{"compound": "Pr2O2S", "space_group": "P-3m1, trigonal", "method": "DFT-r2SCAN", "mean longitudinal optical phonon energy [meV]": 55}
{"compound": "Mg3Hf2ZrN6", "space_group": "C2/m, monoclinic", "method": "DFT-r2SCAN", "mean longitudinal optical phonon energy [meV]": 79}
{"compound": "CaAg2SnSe4", "space_group": "I222", "method": "r²SCAN+rVV10 and r²SCAN", "mean longitudinal optical phonon energy [meV]": 17}
{"compound": "Pd2GeO6", "space_group": "C2/m, monoclinic", "method": "r²SCAN+rVV10 and r²SCAN", "mean longitudinal optical phonon energy [meV]": 70}
{"compound": "LiNb3O8", "space_group": "P21/c, monoclinic", "method": "DFT-r2SCAN", "mean longitudinal optical phonon energy [meV]": 82}
{"compound": "WMoTeSe3", "space_group": "P-6m2, hexagonal", "method": "r²SCAN+rVV10 and r²SCAN", "mean longitudinal optical phonon energy [meV]": 32}
{"compound": "CsGa3", "space_group": "I-4m2, tetragonal", "method": "DFT-r2SCAN", "mean longitudinal optical phonon energy [meV]": 14}
{"compound": "Mg(IO3)2", "space_group": "P21", "method": "DFT-r2SCAN", "mean longitudinal optical phonon energy [meV]": 63}
{"compound": "Ga5O7(OH)", "space_group": "P63mc, hexagonal", "method": "DFT-r2SCAN", "mean longitudinal optical phonon energy [meV]": 78}
{"compound": "Sr3Bi2Te2S4", "space_group": "R-3m", "method": "r²SCAN+rVV10 and r²SCAN", "mean longitudinal optical phonon energy [meV]": 22}
{"compound": "Tb2O2S", "space_group": "P-3m1", "method": "DFT-r2SCAN", "mean longitudinal optical phonon energy [meV]": 57}
{"compound": "Tl6SCl4", "space_group": "P4/mnc", "method": "r²SCAN+rVV10 and r²SCAN", "mean longitudinal optical phonon energy [meV]": 22}
{"compound": "Li3GaN2", "space_group": "Ia-3, cubic", "method": "DFT-r2SCAN", "mean longitudinal optical phonon energy [meV]": 83}
{"compound": "half-Heusler ZrNiSn", "space_group": "F-43m, cubic", "method": "DFT-r2SCAN", "mean longitudinal optical phonon energy [meV]": 32}
{"compound": "Ba3OS2", "space_group": "P-3m1", "method": "r²SCAN+rVV10 and r²SCAN", "mean longitudinal optical phonon energy [meV]": 35}
{"compound": "Li2NbO3", "space_group": "C2/m", "method": "DFT-r2SCAN", "mean longitudinal optical phonon energy [meV]": 70}
{"compound": "InTe", "space_group": "P63/mmc, hexagonal", "method": "r²SCAN+rVV10 and r²SCAN", "mean longitudinal optical phonon energy [meV]": 20}
{"compound": "La2HfN2Se2", "space_group": "I4/mmm, tetragonal", "method": "DFT-r2SCAN", "mean longitudinal optical phonon energy [meV]": 42}
{"compound": "Y2Cu2O2TeSe", "space_group": "P4mm, tetragonal", "method": "DFT-r2SCAN", "mean longitudinal optical phonon energy [meV]": 34}
{"compound": "AlSiSe", "space_group": "R-3m, rhombohedral", "method": "r²SCAN+rVV10 and r²SCAN", "mean longitudinal optical phonon energy [meV]": 41}
{"compound": "Sr5N2S2", "space_group": "C2/m", "method": "r²SCAN+rVV10 and r²SCAN", "mean longitudinal optical phonon energy [meV]": 40}
{"compound": "Sb8Se9S3", "space_group": "P-1, triclinic", "method": "r²SCAN+rVV10 and r²SCAN", "mean longitudinal optical phonon energy [meV]": 19}
{"compound": "Dy2OS2", "space_group": "Pnma, orthorhombic", "method": "DFT-r2SCAN", "mean longitudinal optical phonon energy [meV]": 44}
{"compound": "La2(CN2)NCl", "space_group": "Cmmm", "method": "DFT-r2SCAN", "mean longitudinal optical phonon energy [meV]": 48}
{"compound": "SrCaMgAsP", "space_group": "Cmc21, orthorhombic", "method": "r²SCAN+rVV10 and r²SCAN", "mean longitudinal optical phonon energy [meV]": 31}
{"compound": "SrLaAuTeSe2", "space_group": "Cmcm", "method": "r²SCAN+rVV10 and r²SCAN", "mean longitudinal optical phonon energy [meV]": 20}
{"compound": "AuInS2", "space_group": "R-3m, rhombohedral", "method": "DFT-r2SCAN", "mean longitudinal optical phonon energy [meV]": 26}
{"compound": "Sc11Nb3O24", "space_group": "P1, triclinic", "method": "DFT-r2SCAN", "mean longitudinal optical phonon energy [meV]": 77}
{"compound": "ZnIr2S4", "space_group": "Fd-3m, cubic", "method": "DFT-r2SCAN", "mean longitudinal optical phonon energy [meV]": 23}
{"compound": "LaCuTeSe", "space_group": "P21/c", "method": "r²SCAN+rVV10 and r²SCAN", "mean longitudinal optical phonon energy [meV]": 19}
{"compound": "α′-AlH3", "method": "DFT-r2SCAN", "mean longitudinal optical phonon energy [meV]": 136}
{"compound": "CdIn4P4Se", "space_group": "R3m", "method": "r²SCAN+rVV10 and r²SCAN", "mean longitudinal optical phonon energy [meV]": 37}